{"compound": "wolframite-type ScTaO4", "space_group": "P2/c, monoclinic", "system": "vanadium incorporated on the Sc sublattice, 1 in 4", "method": "vdW-DF-C09", "remark": "doubtful: it includes the strain energy of another functional's geometry", "substitution energy [eV]": 4.0}
{"compound": "tetragonal YBiV2O8", "space_group": "I-4m2, tetragonal", "system": "(100) surface plane, 10.8 Å film", "method": "GGA-PBEsol", "electron affinity (EA) [eV]": 4.5}